| formula | space group | case | functional | remark | effective mass of electrons [m_e] | expt. |
|---|---|---|---|---|---|---|
| MgCd2Zn4Te7 | R3m | at 2 gigapascals | DFT (PBEsol) | - | 0.09 | - |
| Pb3ZrTi2O9 | P4/mmm | at 6 gigapascals | DFT (r2SCAN) | - | 0.76 | - |
| GaAl4AsSb4 | Cm | - | DFT (r2SCAN) | - | 0.22 | - |
| Ag2S | Cmcm | - | TASK | - | 0.29 | Ag2S (β): electron mass = 0.23 m_e |
| Pb6STe5 | C2/m | biaxially strained by -1% in the (010) plane | DFT (PBEsol) | - | 0.12 | - |
| C5H4N2O3S2 | P-1 | - | rVV10 | - | 2.35 | - |
| Kr | Fm-3m | at 4.5 gigapascals | revTPSS | - | 0.38 | Kr (solid, Fm-3m) at ambient pressure: electron mass = 0.5 m_e (from Wannier series of methyl iodide impurity, impurity absorption spectra) |
| CsO2Cl | Cmcm | biaxially strained by +1.5% in the (100) plane | hybrid DFT (HSE06) | doubtful | 0.91 | - |
| MgAsP | Pna21 | - | hybrid DFT (HSE06) | - | 0.47 | - |
| Cu2CdGeS3Se | Cm | - | hybrid DFT (HSE06) | - | 0.16 | - |
| CaLa2HfO6 | P-6m2 | - | DFT (PBEsol) | - | 0.78 | - |
| C10H14O4Pt | P-1 | at 1.5 gigapascals | MVS | - | 2.24 | - |